{"compound": "a free-standing (-101) film of 8 cation layers cut from monoclinic (P21/c) HfO2", "system": "at -3% biaxial strain, bare", "method": "LDA on r2SCAN+rVV10 geometries", "remark": "not checked against measurements", "surface formation energy (mean of both faces, relative to the equally strained crystal) [J/m2]": 1.71, "relative energy (unstrained monoclinic P21/c bulk taken as zero) [meV per cation]": 469.1, "total energy of the uncleaved crystal at matching strain relative to that of undeformed monoclinic bulk (space group P21/c) [meV per cation]": 34.8, "absolute value of the vacuum-level discontinuity across the film [eV]": 0.00}
{"compound": "isolated slab with 5 metal-atom layers built from bulk antipolar Pbca ZrO2 in the (011) orientation", "system": "indexed with a = 10.1 Å, b = 5.3 Å, c = 5.1 Å, no adsorbates", "method": "PBEsol on r2SCAN+rVV10 geometries", "remark": "not checked against measurements", "surface formation energy (mean of both faces) [J/m2]": 1.60, "energy measured from that of the bulk P21/c monoclinic structure [meV per cation]": 776.4, "parent bulk phase energy with the monoclinic (P21/c) bulk set to zero [meV per cation]": 41.0, "absolute value of the vacuum-level discontinuity across the film [eV]": 0.01}
{"compound": "freestanding Hf0.5Zr0.5O2 membrane with (101) faces and 4 cation layers, derived from the polar oIII polymorph (Pca2_1)", "system": "polar direction c, Hf/Zr/Hf/Zr plane sequence, 1×2 slab cell, O²⁻ addition (positive face) and removal (negative face), 1 of each per 74 Å² cell", "method": "LDA on r2SCAN+rVV10 geometries", "remark": "not checked against measurements; it may have no barrier to the lower form; only metastable", "surface formation energy (mean of both faces) [J/m2]": 1.91, "energy measured from that of the bulk P21/c monoclinic structure [meV per cation]": 1139.2, "ΔE per added surface charge pair vs. the bare slab (ΔE < 0 is favorable) [eV]": -0.075, "vacuum-level shift on going from the negatively to the positively polarised face [eV]": 0.15}